compound; symmetry; case; functional; E_strain [meV atom⁻¹]; average in-plane stress (σ_xx + σ_yy)/2 (tensile > 0) [GPa]
Hf4ZrSe10; P-3m1; -1.2% biaxial strain in the (0001) plane; PBE+D3(BJ); 3.271; -1.780
AlGaLi₂O₄; C222₁; -2% equibiaxial strain in (001); SevenNet-0+D3(BJ) (machine-learned potential); 3.203; -2.306